Computed values

With r2SCAN, we obtain for the (112) antiphase boundary in BP [F-43m, No. 216] (per-boundary average, two distinct boundaries) (remark: not checked against measurements) a fault energy of 1032 mJ/m². With LDA on r2SCAN geometries, we obtain for the (112) antiphase boundary in RuSi [Pm-3m, No. 221] (displacement vector 1/2[11-1], after lateral displacement from the ideal structure) (remark: the same calculation in r2SCAN missed its lab check) a fault energy of 1010 mJ/m². With r2SCAN, we obtain for the twin lamella with a thickness of 3d (d = interplanar spacing) on (111) in Ge [Fd-3m, No. 227] (two-interface total) (remark: not checked against measurements) a fault energy of 71.2 mJ/m² and a fault energy before relaxation of 75.2 mJ/m². With PBEsol on r2SCAN geometries, we obtain for the (0001) I2 intrinsic stacking fault in AlN [P6_3mc, No. 186] (3% tensile strain normal to the plane, including the work done against the constant normal stress) (remark: not checked against measurements) a fault energy of 130 mJ/m². With LDA on r2SCAN geometries, we obtain for the (111) CTB in Al3Sc [Pm-3m, No. 221] (remark: not checked against measurements) a fault energy of 90.4 mJ/m². Calculations on the (10-10) IDB* in InAs [P6_3mc, No. 186] with HSE06 on r2SCAN geometries (remark: not checked against measurements) yield a fault energy of 145 mJ/m². With RPBE on r2SCAN geometries, we obtain for the (111) extrinsic stacking fault in Ir [Fm-3m, No. 225] (remark: not checked against measurements) a fault energy of 336 mJ/m². Calculations on the (0001) intrinsic stacking fault with ...ABABCBCB... stacking in ZnO [P6_3mc, No. 186] with HSE06 on r2SCAN geometries (remark: not checked against measurements) yield a fault energy of 40.9 mJ/m². With LDA on r2SCAN geometries, we obtain for the (111) coherent twin boundary with an anion twin plane in TaC [Fm-3m, No. 225] (remark: not checked against measurements) a fault energy of 587 mJ/m². Calculations on the intrinsic stacking fault on (111) in GaN [F-43m] with HSE06 on r2SCAN geometries yield a fault energy of -69.2 mJ/m². Calculations on the (111) CTB in BN [F-43m, No. 216] (rotational twin, in-plane biaxial tension, ε = +2%) with r2SCAN (remark: not checked against measurements) yield a fault energy of 121 mJ/m². Calculations on the I2 stacking fault on (0001) in BeO [P63mc] (under 2% tensile biaxial strain in the plane) with r2SCAN (remark: not checked against measurements) yield a fault energy of 101 mJ/m². Calculations on the embedded four-layer slab with hexagonal stacking on (111) in Si [Fd-3m, No. 227] (two-interface total) with HSE06 on r2SCAN geometries (remark: not checked against measurements) yield a fault energy of 117 mJ/m². Calculations on the (3,1) single Shockley-type stacking fault on (0001) in SiC [P6_3mc, No. 186] (4H structure, Zhdanov numbers read going to the Si-terminated face, 2×10²⁰ valence-band holes per cubic centimetre) with HSE06 on r2SCAN geometries (remark: not checked against measurements) yield a fault energy of 14.3 mJ/m². Calculations on the intrinsic SF on (111) in random-alloy ZB Cd0.75Zn0.25Te (no segregation) with PBEsol on r2SCAN geometries (remark: the same calculation in r2SCAN missed its lab check) yield a fault energy of 13.2 mJ/m². Calculations on the (110) antiphase boundary in BeTe [F-43m, No. 216] with r2SCAN (remark: not checked against measurements) yield a fault energy of 1906 mJ/m². With PBEsol on r2SCAN geometries, we obtain for the inclusion of four cubically stacked layers on (0001) in Hf [P63/mmc] (both faces together) (remark: not checked against measurements) a fault energy of 593 mJ/m². With LDA on r2SCAN geometries, we obtain for the intrinsic SF on (111) in InP [F-43m, No. 216] (in-plane biaxial strain of −2% (negative = compressive)) (remark: not checked against measurements) a fault energy of 14.3 mJ/m². Calculations on the (0001) intrinsic stacking fault with ...ABABCBCB... stacking in Os [P6_3/mmc, No. 194] (3% tensile strain normal to the plane, including the work done against the constant normal stress) with PBEsol on r2SCAN geometries (remark: not checked against measurements) yield a fault energy of 318 mJ/m². With r2SCAN, we obtain for the intrinsic stacking fault on (111) in a random zinc-blende Zn0.833Mg0.167Se alloy (without segregation) (remark: this method missed its lab check) a fault energy of 10.5 mJ/m². Calculations on the intrinsic SF on (111) in Al [Fm-3m, No. 225] (3% tensile strain normal to the plane, including the work done against the constant normal stress) with RPBE on r2SCAN geometries (remark: not checked against measurements) yield a fault energy of 94.8 mJ/m². With r2SCAN, we obtain for the intrinsic stacking fault on (111) in Pt [Fm-3m] (under 2% tensile biaxial strain in the plane) (remark: not checked against measurements) a fault energy of 412 mJ/m². Calculations on the coherent twin boundary on (111) in CdTe [F-43m] (a rotation twin, under 2% tensile biaxial strain in the plane) with PBEsol on r2SCAN geometries (remark: not checked against measurements) yield a fault energy of 7.1 mJ/m². With LDA on r2SCAN geometries, we obtain for the (110) antiphase domain boundary with a lateral shift in CdSe [F-43m, No. 216] (translated along the interface relative to the ideal geometry) (remark: not checked against measurements) a fault energy of 352 mJ/m².